bare W(110) surface, C atom (in C4O4W; bonded to O and W, and to 3 W of the surface; one of 2 alike) of the adsorbed product of the step W(CO)5* → W(CO)4* + CO* (earlier: W(CO)6 dissociates at its bond to CO), surface coverage 0.88 nm⁻² / RPBE ΔSCF on r2SCAN+rVV10 geometries (remark: its lab check passed, but had no case like this; the product may have lower forms) / core-level C 1s binding energy (from the Fermi level, calibrated to one measured line): 284.38 eV
N on Ge's site with added H near the interface of pseudomorphic Si0.5Ge0.5 on Si(001), 3.1 angstroms inside the Si0.5Ge0.5 from interface 1 / HISS (remark: one site in one model; shallow levels aren't counted; the passivant doesn't stay bonded at the defect) / stable charge with the Fermi level at the VBM of Si0.5Ge0.5: 0.00 e / stable charge with the Fermi level at the CBM of Si0.5Ge0.5: -1 e
pristine anatase TiO2(101), Ti atom (in C9H21O3Ti; bonded to 3 O, and to 2 O of the surface) of the adsorbed product of the step Ti(OiPr)4 → Ti(OiPr)3* + OiPr*, surface coverage 0.86 nm⁻² / PBEsol ΔSCF on r2SCAN+rVV10 geometries (remark: its lab check passed, but had no case like this; the product may have lower forms; less sure for a transition metal in a compound) / core-level Ti 2p3/2 binding-energy shift (relative to the substrate's own line): -0.06 eV
Ge(111):H (1 H per top Ge), etch step (*Ge)Si(OH)3 + HCl(g) → *GeH + SiCl(OH)3(g) (HCl breaking the last Si-Ge back bond), supercell cross-section 1.25 nm² / HSE06-D3(BJ)//r2SCAN+rVV10 (remark: r2SCAN+rVV10 missed its lab check on barriers) / activation barrier (from the adsorbed state): 1.28 eV / transition-state energy (relative to the separated reactants): 0.89 eV / reverse barrier (from the adsorbed products): 1.70 eV
otherwise clean InP(111)A-2×2, reaction AsH3(g) + CH3* → AsH2* + CH4(g) (exchange with a surface group; the molecule's H atom bonds to the surface group's C atom, and the rest of the molecule stays on the surface) at a surface In atom, a neighbouring P bears H, 1.80 nm² cell / transition-state theory on rev-vdW-DF2//r2SCAN+rVV10 (remark: not checked against measurements) / log10 of the rate of crossing the barrier in s⁻¹ (from the gas at 1 Torr, per free site, 400 °C): -1.8 / log10 of the rate of crossing the barrier in s⁻¹ (from the gas at 1 Torr, per free site, 550 °C): -1.1 / log10 of the rate of crossing the barrier in s⁻¹ (from the gas at 1 Torr, per free site, 700 °C): -0.6 / log10 of the rate constant of crossing the barrier in s⁻¹ (from the adsorbed state, 400 °C): 5.7 / log10 of the rate constant of crossing the barrier in s⁻¹ (from the adsorbed state, 550 °C): 6.7 / log10 of the rate constant of crossing the barrier in s⁻¹ (from the adsorbed state, 700 °C): 7.4
a-Ga-Zn-O (cation ratio Ga:Zn = 5:1), O atom (bonded to 3 Ga; 3.70 Å from the defect) at an O vacancy with one H 3.9 Å away (charge +1; as H on metal; the missing O was bonded to 3 Ga; the metals nearest to the vacant site are Ga at 1.8 Å, Ga at 2.1 Å, Ga at 2.4 Å, Ga at 2.9 Å and Ga at 3.2 Å) / HSE06 on r2SCAN geometries (remark: such values missed their lab check; a learned potential made the glass) / quadrupole coupling C_Q of ¹⁷O: 6.56 MHz
one B guest atom on free-standing monolayer 1H-WS2 with a top-and-bottom pair of V_S (closest possible), at the point of landing / r2SCAN+rVV10 / distance from the sheet's mid-plane: 0.88 Å / Bader charge of B: -0.59 e / magnetic moment in the PAW sphere of B: 0.07 μB / shortest distance from the guest B to the sheet's W: 2.02 Å / largest displacement of an atom of the sheet: 0.26 Å / net spin moment: 1 μB
Si (Fd-3m) with Be on 0.781% of the Si sites (3.9×10²⁰ cm⁻³), periodic array of neutral dopants, at the undoped r2SCAN lattice, no spin-orbit coupling / TASK on r2SCAN geometries (remark: not checked against measurements) / Fermi level below the valence band edge (undoped host with as many holes in rigid bands): 0.290 eV / density of states at the Fermi level (undoped host with as many holes in rigid bands): 4.2e+21 per eV per cm³
surface reaction SiH4* → SiH3* + H* over Si-terminated CoSi2(111) with a preadsorbed cyclopentadienyl density of 4.0 per nm², cell cross-section 1.49 nm^2 / rev-vdW-DF2 (remark: the layer has a lower arrangement that the search missed; the barrier may be too high, as the path starts above the reactants' lowest state; the saddle has no imaginary mode on a rigid slab; the layer rearranges into a higher form than its reference, and a lower one may exist; DFT didn't follow the whole path) / Si-H distance in the transition state (breaking bond): 1.56 Å / net Bader charge on the adsorbate in the transition state: 0.00 e / zero-point correction to the forward barrier: -0.02 eV
MgO (space group Fm-3m), C on O's site, net spin 0 μB at charge +4 and 1 μB at charge +3 / r2SCAN (remark: it has rearranged away from the named sites; one charge is never the lowest (negative U); an unsure charge correction; such values missed their lab check) / relaxation energy (charge +4, from the geometry of charge +3): 2.01 eV / Huang Rhys factor (charge +4, from the geometry of charge +3): 29 / effective phonon energy (charge +4, along the +4/+3 configuration coordinate): 66 meV / relaxation energy (charge +3, from the geometry of charge +4): 2.89 eV / Huang Rhys factor (charge +3, from the geometry of charge +4): 56 / effective phonon energy (charge +3, along the +4/+3 configuration coordinate): 48 meV
Hf-O bond cleavage of the Hf silicate cluster model HfF3-OSi(OH)3 by acid hydrolysis with H3O⁺ in water, hydrolytic pathway, 1 M etchant, 3 added explicit waters / PBE0-D3(BJ)/SMD//B3LYP-D4 (remark: this method missed its lab check; B3LYP-D4 and ωB97M-V disagree, so the saddle may be misplaced; the metal has fewer neighbors than in many solids, so may react far more easily than its film; the metal may hold too few waters; ωB97M-V's barriers on metals are below measured ones; forms with a further bridge, which can be much lower, were left out) / Gibbs energy barrier at 25 °C (largest rise from the reactants or any minimum reached first): 31.0 kJ/mol / log10 of the Eyring rate per bond in s⁻¹ (25 °C, 1 mol/L of etchant): 7.4
hexagonal La2O3 (space group P-3m1), N on O's site next to Zr on La's site, charge +1, spin 1/2, on the O site with 6 La at a mean 2.73 Å, about C1 symmetry, nucleus: O with 4 La at 2.36 to 2.50 Å, 4.87 Å from the atom with the most spin / HSE06 (remark: this charge is never the stable one) / net p spin on the atom (in its PAW sphere): 0.010 electrons